Computed values

the reaction RhCl(CO)2* → RhCl(CO)* + CO* on Rh(211) precovered with 11.2 H per nm², 1.07 nm² cell by optB88-vdW//rev-vdW-DF2 (remark: the same calculation in rev-vdW-DF2 missed its lab check on clean surfaces' barriers; the barrier may be too high, as the path starts above the reactants' lowest state) -> activation barrier from the adsorbed reactant 0.39 eV, energy of the transition state less that on the clean surface, both relative to the gas 0.96 eV
SiH<sub>2</sub>Cl<sub>2</sub>* → SiHCl<sub>2</sub>* + H* on Si-terminated IrSi(011) (b < a < c) with 7.6 Si nm⁻² preadsorbed, lateral cell area: 1.57 nm² by RPBE//rev-vdW-DF2 (remark: the reactant is unbound in this method, so this means little) -> activation barrier from the adsorbed reactant 0.30 eV
reaction Si<sub>2</sub>Cl<sub>6</sub>* → SiCl<sub>2</sub>SiCl<sub>3</sub>* + Cl* on Si-terminated tetragonal MoSi<sub>2</sub>(112) precovered with 1.8 C<sub>6</sub>H<sub>6</sub> per nm², lateral cell area: 1.65 nm² by r2SCAN+rVV10//rev-vdW-DF2 (remark: the same calculation in rev-vdW-DF2 missed its lab check on clean surfaces' barriers) -> activation barrier from the adsorbed reactant 0.73 eV, energy of the transition state relative to the gas-phase reactant -0.01 eV
H atom transfer from adsorbed CH<sub>2</sub>NH to the Al-terminated Ni<sub>2</sub>Al<sub>3</sub>(10-11) surface, leaving CH<sub>2</sub>N* by RPBE//rev-vdW-DF2 (remark: the surface itself rearranges) -> activation barrier from the adsorbed reactant 1.70 eV, energy of the transition state relative to the gas-phase reactant -0.33 eV
the reaction CH3OH* → CH2OH* + H* on Mo(321) precovered with 2.4 (Cp) per nm², 1.67 nm² cell by rev-vdW-DF2 (remark: this method missed its lab check on clean surfaces' barriers; the layer has a lower arrangement that the search missed) -> activation barrier from the adsorbed reactant 0.76 eV, reverse activation barrier from the separately adsorbed products 1.10 eV
the reaction Ru(EtCp)(dmpd)* → Ru(EtCp)* + dmpd* on Ru(0001) precovered with 3.8 NH per nm², 1.59 nm² cell, dmpd: 2,4-dimethylpentadienyl by optB88-vdW//rev-vdW-DF2 (remark: the same calculation in rev-vdW-DF2 missed its lab check on clean surfaces' barriers; the barrier may be too high, as the path starts above the reactants' lowest state; the path may rise further; only an estimate, as no saddle converged) -> activation barrier from the adsorbed reactant 1.67 eV, energy of the transition state relative to the gas-phase reactant 0.72 eV
reaction Al(N(CH3)2)3* → Al(N(CH3)2)2* + N(CH3)2* on Al-terminated θ-CuAl2(001) precovered with 3.3 (Cp) per nm², lateral cell area: 1.83 nm² by RPBE//rev-vdW-DF2 (remark: the surface itself rearranges; the layer rearranges into a higher form than its reference, and a lower one may exist; the search may have missed a lower arrangement of the layer; the reactant is unbound in this method, so this means little) -> activation barrier from the adsorbed reactant 2.38 eV
surface reaction HCl(a) → Cl(a) + H(a) over Si-terminated CoSi<sub>2</sub>(111) precovered by Cl at 9.9 per nm², lateral cell area: 1.12 nm² by optB88-vdW//rev-vdW-DF2 (remark: the same calculation in rev-vdW-DF2 missed its lab check on clean surfaces' barriers; the surface itself rearranges; the layer rearranges into a lower form than its reference; the layer has a lower arrangement that the search missed; counts from the reactant's rearranged layer; may include a further rebuilding of the surface) -> activation barrier from the adsorbed reactant 1.17 eV
reaction HiPr-amd* → iPr-amd* + H* on Al/Cu-terminated η2-CuAl(001) (axes b < c < a), HiPr-amd: N,N'-diisopropylacetamidine, iPr-amd: N,N'-diisopropylacetamidinate by r2SCAN+rVV10//rev-vdW-DF2 (remark: the same calculation in rev-vdW-DF2 missed its lab check; the barrier may be far too high, as the path may not begin at the reactant's lowest pose) -> activation barrier from the adsorbed reactant 0.99 eV, energy of the transition state relative to the gas-phase reactant -1.05 eV
the reaction Al(CH3CH(CH2)CH3)2(CH3O)* → Al(CH3CH(CH2)CH3)2* + CH3O* on Al-terminated D023-ZrAl3(110) by rev-vdW-DF2 (remark: this method missed its lab check) -> activation barrier from the adsorbed reactant 0.72 eV, energy of the transition state relative to the gas-phase reactant -1.48 eV
reaction Ni(tmeda)Cl2* → Ni(tmeda)Cl* + Cl* on Al-terminated NiAl(100), tmeda: tetramethylethylenediamine by RPBE//rev-vdW-DF2 (remark: may be bound too weakly, as this method favours another spin; it probably has a faster way to split) -> activation barrier from the adsorbed reactant 0.08 eV, energy of the transition state relative to the gas-phase reactant -3.22 eV
reaction Ru(EtCp)2* → Ru(EtCp)* + (EtCp)* on Al-terminated RuAl(100) precovered with 13.6 H per nm², lateral cell area: 1.61 nm² by r2SCAN+rVV10//rev-vdW-DF2 (remark: the same calculation in rev-vdW-DF2 missed its lab check on clean surfaces' barriers; DFT didn't follow the whole path) -> activation barrier from the adsorbed reactant 1.54 eV
step Ir(acac)(CO)<sub>2</sub>* → Ir(acac)(CO)* + CO* on an Ir(111) slab carrying 5.6 preadsorbed NH per nm², 1.61 nm² cell, acac: acetylacetonate by RPBE//rev-vdW-DF2 (remark: the layer has a lower arrangement that the search missed; the search may have missed a lower arrangement of the layer) -> activation barrier from the adsorbed reactant 0.53 eV, energy of the transition state relative to the gas-phase reactant 0.44 eV, energy of the transition state less that on the clean surface, both relative to the gas 0.62 eV
elementary reaction Si<sub>3</sub>H<sub>8</sub>* → SiH<sub>3</sub>SiH<sub>2</sub>SiH<sub>2</sub>* + H* on the Si-terminated (111) surface of C54-phase TiSi<sub>2</sub> at a preadsorbed F coverage of 15.4 nm⁻², lateral cell area: 1.36 nm² by optB88-vdW//rev-vdW-DF2 (remark: the same calculation in rev-vdW-DF2 missed its lab check on clean surfaces' barriers; the surface itself rearranges; the layer rearranges into a lower form than its reference; an adsorbed state may be short-lived; it may split as it lands; the layer has a lower arrangement that the search missed; counts from the reactant's rearranged layer; may include a further rebuilding of the surface) -> activation barrier from the adsorbed reactant 1.49 eV